Relaxed structures from a DFT study of Mg on Hf's site next to Sc on Hf's site in HfO2 (Pca21)

They can include metastable forms and reference structures, such as a clean host or a free molecule. Learned potentials proposed many of the starting structures, and made any amorphous part.

A periodic cell (Hf46MgO96Sc, charge -3), relaxed in r2SCAN:
144
Lattice="-5.2462 -10.0603 5.0588 -5.2462 5.0301 -10.1176 5.2462 -5.0301 -10.1176" pbc="T T T"
Hf -0.183 -1.101 -17.762
O -1.416 -4.849 -16.438
O -1.366 0.203 -16.443
O -0.704 -2.166 -15.888
Hf -2.476 -6.232 -15.178
Hf 0.159 -3.845 -15.181
Hf -2.44 -1.145 -15.204
Mg -5.049 -8.823 -15.057
O -3.84 -5.224 -13.909
O -1.214 -4.823 -13.903
O -3.834 -0.198 -13.899
O -1.219 0.203 -13.91
O -1.917 -7.196 -13.355
O 0.68 -2.864 -13.367
O -1.937 -2.156 -13.351
O -4.553 -2.867 -13.339
O -4.521 -7.886 -13.22
Hf -2.818 -8.892 -12.653
Hf -5.43 -6.23 -12.639
Hf -0.177 -6.196 -12.645
Hf -2.795 -3.859 -12.648
Hf 2.454 -3.875 -12.646
Hf -0.173 -1.173 -12.648
Hf -2.806 1.183 -12.637
O 3.752 -4.934 -11.469
O -4.016 -10.269 -11.372
O -1.395 -9.86 -11.375
O -4.03 -5.227 -11.371
O 1.176 -5.208 -11.388
O -1.425 -4.843 -11.377
O -4.035 -0.2 -11.374
O -1.411 0.195 -11.387
O -3.297 -7.922 -10.765
O -5.929 -7.166 -10.771
O -0.697 -7.192 -10.811
O -3.326 -2.869 -10.816
O 1.903 -2.869 -10.843
O -5.939 -2.167 -10.817
O -0.712 -2.164 -10.833
O -3.3 2.133 -10.785
Hf -2.447 -11.227 -10.119
Hf -5.077 -8.895 -10.13
Hf 0.178 -8.893 -10.101
Hf -2.455 -6.21 -10.107
Hf 2.803 -6.152 -10.096
Hf -5.089 -3.872 -10.113
Hf 0.175 -3.858 -10.099
Hf -2.456 -1.17 -10.121
Hf -5.077 1.18 -10.102
O -3.844 -10.257 -8.853
O 1.35 -5.262 -8.868
O 4.024 -4.862 -8.903
O -1.216 0.193 -8.866
O -1.217 -9.878 -8.837
O -3.847 -5.23 -8.844
O -6.463 -4.84 -8.839
O -1.242 -4.824 -8.846
O -3.838 -0.206 -8.844
O -6.454 0.186 -8.846
O -1.939 -12.233 -8.31
O -4.558 -7.902 -8.274
O 0.685 -7.906 -8.27
O -7.183 -7.181 -8.262
O -1.924 -7.186 -8.274
O 3.326 -7.211 -8.29
O -4.549 -2.873 -8.289
O 0.691 -2.853 -8.325
O -7.164 -2.174 -8.292
O -1.934 -2.16 -8.299
O -4.554 2.165 -8.29
Hf -2.792 -8.894 -7.584
Hf 2.453 -8.884 -7.578
Hf -5.422 -6.203 -7.577
Hf -0.147 -6.177 -7.589
Hf -2.792 -3.859 -7.589
Sc 2.476 -3.864 -7.603
Hf -5.421 -1.179 -7.581
Hf -0.153 -1.183 -7.612
Hf -2.802 1.185 -7.592
Hf -0.191 -11.283 -7.526
Hf -8.087 -3.862 -7.539
O -4.038 -10.247 -6.332
O 1.207 -10.238 -6.319
O -1.415 -9.841 -6.308
O -9.216 -5.292 -6.349
O -4.015 -5.226 -6.317
O 1.226 -5.236 -6.307
O -6.623 -4.811 -6.313
O -1.396 -4.825 -6.322
O -4.033 -0.19 -6.323
O -1.404 0.198 -6.343
O -0.726 -12.224 -5.785
O -3.317 -7.886 -5.76
O 1.93 -7.892 -5.752
O -5.944 -7.184 -5.758
O -3.317 -2.863 -5.772
O -8.559 -2.839 -5.798
O -0.693 -2.162 -5.787
O -3.313 2.156 -5.757
O -0.689 -7.181 -5.747
O 1.926 -2.862 -5.696
O -5.922 -2.153 -5.749
Hf -5.072 -8.886 -5.066
Hf 0.167 -8.886 -5.057
Hf -7.735 -6.166 -5.066
Hf -2.437 -6.193 -5.055
Hf -5.071 -3.857 -5.054
Hf 0.203 -3.842 -5.058
Hf -2.439 -1.167 -5.066
Hf -2.405 -11.29 -5.038
O -3.843 -10.239 -3.806
O -1.213 -9.839 -3.787
O -9.061 -5.241 -3.765
O -3.828 -5.213 -3.788
O -6.456 -4.835 -3.795
O -1.205 -4.838 -3.791
O -3.839 -0.204 -3.797
O -1.213 0.201 -3.827
O -1.92 -2.18 -3.275
O -1.925 -12.183 -3.214
O -4.544 -7.888 -3.242
O -7.165 -7.196 -3.223
O -1.926 -7.188 -3.232
O -4.55 -2.866 -3.227
O 0.686 -2.871 -3.2
Hf -2.787 -8.9 -2.546
Hf -5.42 -6.198 -2.532
Hf -0.171 -6.198 -2.527
Hf -2.785 -3.838 -2.512
Hf -0.168 -1.132 -2.488
O -4.025 -10.258 -1.282
O -1.413 -9.851 -1.252
O -4.033 -5.23 -1.257
O -1.414 -4.85 -1.258
O -3.319 -7.893 -0.726
O -5.945 -7.195 -0.718
O -3.325 -2.862 -0.703
O -0.702 -2.194 -0.711
Hf -2.458 -11.235 0.009
Hf -5.072 -8.894 -0.02
Hf -2.458 -6.212 0.014
O -3.855 -10.244 1.244
O -3.821 -5.213 1.268
O -4.545 -7.884 1.779
